Simulation summary

α-cristobalite SiO2(101) surface with 4.9 single silanol groups per nm², band of the O-H stretch of weakly hydrogen-bonded OH bonded to Si (the higher in wavenumber of 2 such; 2 modes per cell) at the reacting site before the step O-H* + Hf(MeCp)2Me(OMe) → O-Hf(MeCp)2Me* + MeOH, 1.6 nm² cell; rev-vdW-DF2; average length of the bonds undergoing the stretching vibration: 0.976 angstrom
one Sc atom on free-standing monolayer 1H-WS2 with two neighbouring S vacancies in the upper face; r2SCAN+rVV10 (remark: this method missed its lab check); E_sheet + E_free atom − E_sheet+atom at the most stable site: 5.05 eV; penetration transition-state energy vs. free atom: 0.20 eV; ΔE at the most stable site vs. bulk Sc: -0.85 eV; transition-state energy of through-layer migration, bulk scandium as reference: 4.40 eV; most favorable site energy, adatom on the perfect sheet as reference: -3.18 eV; transition-state energy for passing through the sheet, relative to an adatom on the pristine sheet: 2.07 eV
SiMe4 adsorbed on hydroxylated bixbyite In2O3(111), with 3.4 bridging OH per nm², coverage 0.56 per nm², intact; r2SCAN+rVV10; adsorption-induced deformation energy of the surface: 0.01 eV; adsorbate deformation energy: 0.04 eV; interaction energy between the distorted adsorbate and distorted surface: -0.65 eV; adsorption energy contribution from nonlocal vdW correlation: -0.35 eV
single manganese adatom at the B-type step edge, with its triangular microfacet, on silver (111); transition-state theory on PBEsol with r2SCAN+rVV10's prefactor (remark: the same calculation in r2SCAN+rVV10 missed its lab check on barriers; the prefactor is assumed, and may be tenfold off; only a scale, as the barrier is under 3 kT); per-path rate constant for interlayer exchange down the step at 100 °C: 8.8e+10 s⁻¹; per-path rate constant for interlayer exchange down the step at 250 °C: 2e+11 s⁻¹; per-path rate constant for interlayer exchange down the step at 400 °C: 3.3e+11 s⁻¹
vacuum-separated ZrO2 (101) slab containing 8 cation planes and constructed from the non-centrosymmetric orthorhombic structure (space group Pca2_1), polar axis c, with 1 × (NH2⁻ added on the positive face and H⁺ added on the negative face) per 37 Å² cell; HSE06 on r2SCAN+rVV10 geometries (remark: not checked against measurements; the bare film is only metastable; sensitive to the arrangement of H); ionization potential change ΔI compared with the bare slab (bulk valence band top to vacuum level, both faces averaged): -0.57 eV
subsurface interstitial C under the W(100) surface, 1.2 C atoms/nm², most stable site 2.15 to 4.3 Å deep; BEEF-vdW on rescaled rev-vdW-DF2 geometries (remark: the same calculation in rev-vdW-DF2 missed its lab check on pure metals); carbon absorption energy from CH4 gas with release of 2 H2 to the gas phase (positive = endothermic): 2.80 eV; energy relative to adsorbed C: 2.98 eV
4H-SiC [P6_3mc], N–Ti complex (N_i–Ti_Si), 4H polytype, charge 0, spin 1/2, on the quasi-cubic site of Si, about Cs symmetry, nucleus: C with 4 Si at 1.85 to 1.90 Å, 3.93 Å from the atom with the most spin, mean of 2 alike; r2SCAN on HSE06 geometries (remark: in a test radical the isotropic part was over 25% off the all-electron value); A_iso(¹³C): 14.2 MHz; anisotropic ¹³C HFC A_aniso (A∥ = A_iso + 2A_aniso): 2.87 MHz
WOCl4* dissociation to WCl4* + O* on the (112) face of Si-terminated tetragonal WSi2 carrying 3.2 N(CH3)2 per nm², 1.24 nm² cell; optB88-vdW//rev-vdW-DF2 (remark: the same calculation in rev-vdW-DF2 missed its lab check on clean surfaces' barriers; the barrier may be far too high, as the path may not begin at the reactant's lowest pose; the surface itself rearranges; the path may rise further; any barrier to entering the layer is left out; only an estimate, as no saddle converged); apparent activation energy relative to the gas-phase reactant: -0.96 eV
La2Si2O7 with an amorphous structure, reaction Si-O + HF → Si-F + H-O of one molecule with one Si-O bond, at one 1.61 Å bond picked as typical, with the attacked Si bonded to 4 O, and the leaving O to 1 Si and 3 La at angles of 94°, 96° and 145° to the bond; PBE0-D3(BJ) on r2SCAN+rVV10 geometries (remark: a learned potential made the glass; the attacked bond doesn't fully break); calculated gamma-point energy gap of the simulation cell at the TS geometry: 7.04 eV; calculated Γ–Γ gap of the periodic cell in the product configuration: 7.04 eV
hexagonal La2O3, O self-interstitial (O_i), net spin 1 μB at charge +1 and 0 μB at charge 0; DD-r2SCAN (remark: one charge is never the lowest (negative U); the host also self-traps holes; such values missed their lab check); vertical photoionisation energy for hole release from charge state +1: 2.28 eV
decomposition of Ti(CH3)2* into Ti(CH3)* + CH3* on the Si-terminated (021) facet of TiSi2 in the C49 structure (cell axes a < c < b); harmonic transition-state theory on RPBE//rev-vdW-DF2; log10 of the site-normalized backward rate constant in s⁻¹ at unit coverages, 300 °C: 7.7
an O vacancy near the interface of HfO2/SiO2 on Si0.75Ge0.25(001) strained to Si, 0.3 Å into the Si0.75Ge0.25 from interface 1, the upper (001) face of Si0.75Ge0.25 against SiO2, total charge 0, reaction: Si-Si + H2S → Si-SH + H-Si; r²SCAN (remark: one path at one site in one model; an end point may not be fully relaxed; the path dips below its end; not checked against measurements); EFS − E(site⁰) − E(H2S, gas): 0.47 eV